When an O atom (neighbours Ga at 1.95 Å (which has 4 O), Ga at 1.99 Å (4 O), Zn at 2.11 Å (5 O), In at 2.33 Å (5 O); 1.64 Å from the defect) at an O vacancy (charge +2; the missing O was bonded to 2 In, 1 Ga and 1 Zn; nearest metals Ga at 1.6 Å, Zn at 1.9 Å, In at 2.5 Å, In at 2.7 Å and In at 3.3 Å) in amorphous mixed oxide of indium, gallium and zinc in the atomic proportions 2:1:2 is calculated with LAK ΔSCF on r2SCAN geometries (remark: not checked against measurements; a learned potential made the glass; includes a lasting rearrangement of the glass; without the cell's charged background, about 0.2 eV higher per unit of positive charge), the O 1s core-level binding energy shift relative to the O average in the defect-free film is 0.76 eV.